First-principles data

[DFT (r2SCAN)] Ba2TaO4 [I4/mmm]: colour CIELAB (a*) = 20, colour CIELAB (b*) = -7, colour CIELAB (C*) = 21
[DD-RSH-CAM] GaN, substitutional titanium impurity at the gallium site (TiGa) (remark: further charges may be stable; this method failed its lab check on such levels): transition level below conduction band (+1/0) = 0.32 eV
[r²SCAN with HSE06 band edges] chalcopyrite ZnSiP2 [I-42d], silicon self-interstitial (Si_{i}): unpaired electrons (charge +4) = 0.00, unpaired electrons (charge +3) = 1
[DFT (r2SCAN)] AuSnF [C2]: field gradient Vzz (Au) = 26.2 ×10²¹ V/m², field gradient's asymmetry (Au) = 0.02, quadrupole coupling size (Au) = 346 MHz, highest NQR line (Au) = 173 MHz
[r²SCAN with HSE06 band edges] TiSnO4 [I41md], substitutional chlorine impurity at the oxygen site (ClO), Wyckoff site 8b, x = 0, y = 0.2, z = 0.24, growth conditions minimizing the defect formation energy (remark: further charges may be stable): formation energy with Fermi level in mid gap = 1.07 eV
[DFT (r2SCAN)] Sr4IrAu [P4/mmm]: quadrupole coupling size (Ir) = 19.4 MHz, highest NQR line (Ir) = 9.70 MHz, field gradient Vzz (Au) = -0.68 ×10²¹ V/m², field gradient's asymmetry (Au) = 0.00, quadrupole coupling size (Au) = 8.99 MHz, highest NQR line (Au) = 4.49 MHz
[r²SCAN+U+rVV10 shifted to the HSE06 gap] Ti3PoCl7 [P3m1]: refractive index at 589 nm (across c) = 2.61, refractive index at 589 nm (along c) = 2.21
[HSE06 with spin–orbit coupling] CuC2N3 [Cmcm], electron carriers: highest power factor over relaxation time (with a coefficient of at least 100 microvolt per K, 600 K) = 20 ×10¹⁰ W/(m K² s), highest power factor over relaxation time (with a coefficient of at least 100 microvolt per K, 900 K) = 42 ×10¹⁰ W/(m K² s)
[DFT (r2SCAN)] Sc5Ni2Bi [I4/mcm]: electrons per atom (filled shells, Bi 6p) = 4.1, band centre from the Fermi level (filled shells, Bi 6p) = -3.24 eV
[DFT (r2SCAN)] Sr2CuAl [Amm2]: resistivity times mean free path along worst axis = 80.8 ×10⁻¹⁶ Ω m²
[DFT (r2SCAN)] Pt4AgBi [F-43m]: field gradient Vzz (Pt) = -23.1 ×10²¹ V/m², field gradient's asymmetry (Pt) = 0.00
[a dielectric-dependent hybrid with spin–orbit coupling] LaLuO3/Ba0.5Pb0.5HfO3 on Ba0.5Pb0.5HfO3(001) (remark: the hole barrier from the first layer into the second missed its lab check): hole barrier from the first layer into the second = -0.203 eV
[r²SCAN+rVV10] Na3AuCl6 [P21/c]: field gradient Vzz (Au) = 3.77 ×10²¹ V/m², field gradient's asymmetry (Au) = 0.80, quadrupole coupling size (Au) = 49.8 MHz, highest NQR line (Au) = 27.4 MHz
[r²SCAN with spin–orbit coupling] K3FeV2O8 [P-3m1]: orbital moments (spins along c, Fe) = 0.013 μB, orbital moments (spins along a, Fe) = 0.013 μB
[DFT (r2SCAN)] ZrRhAu [I4mm], 197Au Mössbauer effect: quadrupole splitting (Au) = -2.52 mm/s, field gradient Vzz (Au) = -23.8 ×10²¹ V/m², field gradient's asymmetry (Au) = 0.00
[r²SCAN+rVV10 with HSE06 band edges] orthorhombic PtGe2(010) contact to orthorhombic SnS(100) (remark: this method failed a lab check: a barrier's change between two metals on one substrate): electron barrier = 0.38 eV
[r²SCAN with HSE06 band edges] Lu2Ti4O11 [C2/c], substitutional niobium impurity at the titanium site (NbTi), 8f site at (0.03, 0.48, 0.4), most favorable growth conditions for the defect: formation energy with Fermi level at valence band top (charge +1) = -3.42 eV, formation energy with Fermi level at valence band top (charge 0) = 0.63 eV, formation energy with Fermi level at valence band top (charge -1) = 5.19 eV
[DFT (r2SCAN)] LaIrAl [Pnma]: field gradient Vzz (Ir) = 29.7 ×10²¹ V/m², field gradient's asymmetry (Ir) = 0.51
[DFT (r2SCAN)] BaSrPt2 [P-6m2]: field gradient Vzz (Pt) = -40.8 ×10²¹ V/m², field gradient's asymmetry (Pt) = 0.00
[r²SCAN with spin–orbit coupling] V2MnPd8 [C2/m]: magnetic anisotropy constant = 0.36 MJ/m³, magnetic anisotropy energy = 0.12 meV per magnetic atom
[HSE06 with spin–orbit coupling] Ag2HgGeSe2S2 [Fmm2]: undoped Seebeck coefficient (600 K) = -478 μV/K, undoped Seebeck coefficient (900 K) = -316 μV/K
[DFT (r2SCAN)] BaAuGa2 [R-3m], 197Au Mössbauer spectrum: quadrupole splitting (Au) = 2.14 mm/s, field gradient Vzz (Au) = 20.2 ×10²¹ V/m², field gradient's asymmetry (Au) = 0.00
[DFT (r2SCAN)] Cu3Mg2SbO6 [R-3c], neutral Sb vacancy, Sb-rich: unrelaxed formation energy = 11.03 eV
[r²SCAN with spin–orbit coupling] K2CuVS4 [Fddd] (remark: The undoped crystal's own electrons and holes change the coefficient by 10 μV/K or more up to 10¹⁸ per cm³ at 900 K, and the second set's often at heavier doping and lower temperature too. Those values hang on the gap, and on giving electrons and holes the same relaxation time. r2SCAN usually makes a gap too narrow. HSE06 gives these bands a gap of 2.29 eV): undoped conductivity over relaxation time (600 K) = 1.3e-05 ×10¹⁸ per Ω m s